DFT results

formula; space group; theory; largest absolute integrated magnetization in any Cu atomic sphere [Bohr magnetons]
C16H14Br2CuN2O4; C2/c; HSE06; 0.71